First-principles data

According to TASK on r2SCAN geometries, F-substituted InGaZnO4 (R3m, 6.25% of the O sublattice, 3.1×10²¹ cm⁻³) (crystal with Ga and Zn in separate layers, periodic array of neutral dopants, site beside 1 Ga and 3 Zn, at the undoped r2SCAN lattice, site symmetry 3m, no spin-orbit coupling) (remark: not checked against measurements; another form is close in energy, and other methods may prefer it) has a penetration of the Fermi level into the rigid conduction band of the undoped host filled with as many electrons of 1.899 eV and a rigid-band DOS at E_F of the host at the same n-type carrier concentration of 3.3e+21 per eV per cm³.